{"formula": "tetragonal Rh3CoHf4", "sg": "I4/mmm", "xc": "r²SCAN + SOC", "Hf orbital magnetic moment (spin quantization axis along [0 1 −0.15]) [Bohr magnetons]": -0.004, "Co orbital magnetic moment (spin quantization axis along [0 1 −0.15]) [Bohr magnetons]": 0.078, "Hf orbital magnetic moment (spin quantization axis along [0 1 0.85]) [Bohr magnetons]": 0.001, "Co orbital magnetic moment (spin quantization axis along [0 1 0.85]) [Bohr magnetons]": 0.078}